formula	case	functional	remark	result
amorphous In-Ga-Zn-O (In:Ga:Zn = 1:1:4)	O atom (bonded to 1 In and 3 Zn; 2.82 Å from the defect) at an O vacancy holding one H (charge -1; as H on metal; the missing O was bonded to 1 In and 3 Zn; nearest metals Ga at 1.5 Å, In at 1.8 Å, Zn at 2.5 Å, Zn at 2.6 Å and Zn at 3.3 Å)	LAK on r2SCAN geometries	such values missed their lab check; a learned potential made the glass; metals trap two of the electrons, and in HSE06 such forms are almost never as stable as charge +1	¹⁷O C_Q -1.82 MHz
amorphous In-Ga-Zn-O (In:Ga:Zn = 3:1:1)	O atom (bonded to 3 In; 2.64 Å from the defect) at an O vacancy holding two H (charge 0; as two H on metals; the missing O was bonded to 3 In; nearest metals In at 2.0 Å, In at 2.2 Å, In at 2.5 Å, Zn at 2.6 Å and In at 3.6 Å)	LAK on r2SCAN geometries	such values missed their lab check; a learned potential made the glass	¹⁷O C_Q 4.69 MHz
amorphous Ga-Zn oxide (Ga:Zn = 5:1)	O atom (of a hydroxyl; neighbours Ga at 1.84 Å (which has 4 O), Ga at 1.89 Å (5 O); H at 1.044 Å; 1.04 Å from the defect) at interstitial H (charge +1; as a hydroxyl; nearest metals Ga at 2.3 Å, Ga at 2.4 Å, Zn at 2.4 Å, Ga at 2.7 Å and Ga at 2.8 Å)	LAK on r2SCAN geometries	such values missed their lab check; a learned potential made the glass	¹⁷O C_Q 4.05 MHz; EFG asymmetry parameter η 0.50
amorphous In-Ga-Zn-O (In:Ga:Zn = 2:2:1)	O atom (bonded to 3 In at 2.06 to 2.14 Å), defect-free, quenched sample 1	LAK on r2SCAN geometries	such values missed their lab check; a learned potential made the glass	¹⁷O C_Q 4.61 MHz
low-density a-InGaZnO4 (ρ = 5.24 g/cm³)	O atom (bonded to 1 In, 1 Ga and 1 Zn; 2.11 Å from the defect) at an O vacancy (charge +2; the missing O was bonded to 2 In, 1 Ga and 1 Zn; nearest metals Zn at 1.9 Å, Ga at 2.0 Å, In at 2.3 Å, In at 3.1 Å and In at 3.6 Å)	LAK on r2SCAN geometries	such values missed their lab check; a learned potential made the glass; includes a lasting rearrangement of the glass	¹⁷O C_Q 4.28 MHz
amorphous In-Ga-Zn oxide (In:Ga:Zn = 5:1:3)	O atom (bonded to 3 In at 2.10 to 2.15 Å), defect-free, quenched sample 1	HSE06 on r2SCAN geometries	such values missed their lab check; a learned potential made the glass	¹⁷O C_Q 3.93 MHz
amorphous In-Ga-Zn-O (In:Ga:Zn = 2:1:1)	O atom (bonded to 2 In and 1 Zn; 3.77 Å from the defect) at interstitial H (charge +1; as a hydroxyl; nearest metals Zn at 2.3 Å, In at 2.6 Å, In at 2.7 Å, In at 2.9 Å and In at 2.9 Å)	LAK on r2SCAN geometries	such values missed their lab check; a learned potential made the glass	¹⁷O C_Q 2.64 MHz
amorphous In-Ga-Zn-O (In:Ga:Zn = 5:1:6)	O atom (neighbours Zn at 1.94 Å (which has 4 O), Zn at 1.96 Å (4 O), Zn at 1.96 Å (4 O), In at 2.28 Å (6 O); 3.84 Å from the defect) at an O vacancy holding one H (charge +1; as H on metal; the missing O was bonded to 2 In and 2 Zn; nearest metals Zn at 2.0 Å, In at 2.2 Å, Zn at 2.2 Å, In at 2.3 Å and Ga at 3.7 Å)	DFT (r2SCAN)	such values missed their lab check; a learned potential made the glass	¹⁷O C_Q 1.57 MHz; EFG asymmetry parameter η 0.66
non-crystalline In-Ga oxide of metal composition In:Ga = 1:1	O atom (bonded to 1 In and 2 Ga; 3.88 Å from the defect) at interstitial H (charge -1; as H on metal; nearest metals Ga at 1.7 Å, In at 2.0 Å, Ga at 2.7 Å, In at 3.3 Å and In at 3.3 Å)	HSE06 on r2SCAN geometries	such values missed their lab check; a learned potential made the glass; usually not the lowest form at this charge	¹⁷O C_Q 6.10 MHz
amorphous In-Ga-Zn-O (In:Ga:Zn = 1:3:6)	O atom (neighbours Ga at 1.79 Å (which has 4 O), Zn at 1.96 Å (3 O), In at 2.14 Å (5 O); 2.43 Å from the defect) at interstitial H (charge -1; as H on metal; nearest metals Zn at 1.7 Å, In at 1.8 Å, In at 2.7 Å, Zn at 3.3 Å and In at 3.4 Å)	HSE06 on r2SCAN geometries	such values missed their lab check; a learned potential made the glass; usually not the lowest form at this charge	¹⁷O C_Q 5.30 MHz; EFG asymmetry parameter η 0.68
non-crystalline In-Ga oxide of metal composition In:Ga = 1:5	O atom (bonded to 3 Ga at 1.84 to 2.24 Å), defect-free, quenched sample 2	HSE06 on r2SCAN geometries	such values missed their lab check; a learned potential made the glass	¹⁷O C_Q 5.09 MHz
non-crystalline In-Zn oxide of metal composition In:Zn = 1:1	O atom (bonded to 3 In and 1 Zn; 3.09 Å from the defect) at an O vacancy (charge 0; the missing O was bonded to 3 In and 1 Zn; nearest metals Zn at 1.9 Å, In at 2.1 Å, In at 2.2 Å, In at 2.7 Å and Zn at 3.3 Å)	LAK on r2SCAN geometries	such values missed their lab check; a learned potential made the glass; the structure isn't a minimum in HSE06; it may ionize in a larger cell	¹⁷O C_Q 3.40 MHz
amorphous In-Ga-Zn oxide (In:Ga:Zn = 4:1:1)	O atom (bonded to 3 In; 3.46 Å from the defect) at an O vacancy (charge +2; the missing O was bonded to 3 In and 1 Zn; nearest metals In at 2.4 Å, In at 2.4 Å, In at 2.5 Å, Zn at 2.5 Å and Zn at 3.2 Å)	DFT (r2SCAN)	such values missed their lab check; a learned potential made the glass	¹⁷O C_Q 6.51 MHz; EFG asymmetry parameter η 0.67
amorphous In-Ga-Zn-O (In:Ga:Zn = 3:1:2)	O atom (bonded to 2 In and 1 Zn at 1.89 to 2.17 Å), defect-free, quenched sample 2	r2SCAN with semicore states	such values missed their lab check; a learned potential made the glass	¹⁷O C_Q 4.86 MHz
amorphous In-Ga-Zn-O (In:Ga:Zn = 3:2:1)	O atom (bonded to 1 In, 1 Ga and 1 Zn at 1.82 to 2.13 Å), defect-free, quenched sample 2	LAK on r2SCAN geometries	such values missed their lab check; a learned potential made the glass	¹⁷O C_Q 4.82 MHz
amorphous In-Ga-Zn-O (In:Ga:Zn = 2:1:2)	O atom (bonded to 3 Zn; 3.46 Å from the defect) at an O vacancy holding one H (charge +1; as H on metal; the missing O was bonded to 2 In and 2 Zn; nearest metals In at 2.1 Å, In at 2.3 Å, Zn at 2.5 Å, Zn at 3.1 Å and In at 3.7 Å)	LAK on r2SCAN geometries	such values missed their lab check; a learned potential made the glass	¹⁷O C_Q 4.01 MHz
non-crystalline In-Ga oxide of metal composition In:Ga = 3:1	O atom (neighbours In at 2.10 Å (which has 6 O), In at 2.13 Å (5 O), In at 2.20 Å (6 O), In at 2.48 Å (6 O); 2.49 Å from the defect) at interstitial H (charge -1; as H on metal; nearest metals In at 1.8 Å, In at 2.0 Å, Ga at 2.8 Å, In at 3.0 Å and Ga at 3.7 Å)	HSE06 on r2SCAN geometries	such values missed their lab check; a learned potential made the glass; usually not the lowest form at this charge	¹⁷O C_Q 3.40 MHz; EFG asymmetry parameter η 0.66
amorphous In-Ga-Zn oxide (In:Ga:Zn = 1:2:1)	O atom (bonded to 1 In, 1 Ga and 1 Zn; 2.81 Å from the defect) at an O vacancy holding one H (charge -1; as H on metal; the missing O was bonded to 1 In, 2 Ga and 1 Zn; nearest metals Zn at 1.8 Å, In at 2.2 Å, Ga at 2.4 Å, Ga at 3.1 Å and Zn at 3.4 Å)	HSE06 on r2SCAN geometries	such values missed their lab check; a learned potential made the glass; it may ionize in a larger cell; metals trap two of the electrons, and in HSE06 such forms are almost never as stable as charge +1	¹⁷O C_Q 5.40 MHz
non-crystalline In-Ga oxide of metal composition In:Ga = 1:2	O atom (bonded to 2 Ga; 3.71 Å from the defect) at interstitial H (charge -1; as a hydroxyl; nearest metals In at 2.6 Å, In at 2.7 Å, Ga at 2.9 Å, Ga at 3.0 Å and Ga at 3.2 Å)	HSE06 on r2SCAN geometries	such values missed their lab check; a learned potential made the glass; metals trap two of the electrons, and in HSE06 such forms are almost never as stable as charge +1; includes a lasting rearrangement of the glass	¹⁷O C_Q 5.60 MHz
amorphous In-Ga-Zn-O (In:Ga:Zn = 4:2:3)	O atom (bonded to 1 In and 2 Ga; 2.65 Å from the defect) at interstitial H (charge -1; as H on metal; nearest metals In at 1.8 Å, Ga at 2.3 Å, Ga at 2.7 Å, Zn at 2.8 Å and Zn at 3.0 Å)	HSE06 on r2SCAN geometries	such values missed their lab check; a learned potential made the glass; usually not the lowest form at this charge	¹⁷O C_Q 6.74 MHz
amorphous Ga2O3	O atom (bonded to 3 Ga at 1.81 to 1.96 Å), defect-free, quenched sample 1	LAK on r2SCAN geometries	such values missed their lab check; a learned potential made the glass	¹⁷O C_Q 5.64 MHz
non-crystalline In-Zn oxide of metal composition In:Zn = 1:3	O atom (bonded to 4 Zn; 2.58 Å from the defect) at an O vacancy holding one H (charge +1; as H on metal; the missing O was bonded to 1 In and 3 Zn; nearest metals Zn at 1.9 Å, In at 2.1 Å, Zn at 2.3 Å, Zn at 2.8 Å and Zn at 3.2 Å)	DFT (r2SCAN)	such values missed their lab check; a learned potential made the glass	¹⁷O C_Q -1.95 MHz; EFG asymmetry parameter η 0.55
non-crystalline In-Zn oxide of metal composition In:Zn = 2:1	O atom (bonded to 2 In and 2 Zn at 1.97 to 2.27 Å), defect-free, quenched sample 1	LAK on r2SCAN geometries	such values missed their lab check; a learned potential made the glass	¹⁷O C_Q 2.21 MHz
amorphous In-Ga-Zn-O (In:Ga:Zn = 1:3:2)	O atom (bonded to 1 In, 1 Ga and 1 Zn; 2.50 Å from the defect) at interstitial H (charge -1; as H on metal; nearest metals In at 1.8 Å, Zn at 2.0 Å, In at 2.8 Å, Ga at 2.9 Å and Zn at 3.2 Å)	HSE06 on r2SCAN geometries	such values missed their lab check; a learned potential made the glass; usually not the lowest form at this charge	¹⁷O C_Q 5.75 MHz
In2O3 (amorphous)	O atom (neighbours In at 2.05 Å (which has 4 O), In at 2.12 Å (6 O), In at 2.20 Å (5 O); 2.12 Å from the defect) at an O vacancy (charge +2; the missing O was bonded to 4 In; nearest metals In at 2.2 Å, In at 2.5 Å, In at 2.9 Å, In at 3.0 Å and In at 3.6 Å)	LAK on r2SCAN geometries	such values missed their lab check; a learned potential made the glass	¹⁷O C_Q -2.31 MHz; EFG asymmetry parameter η 0.47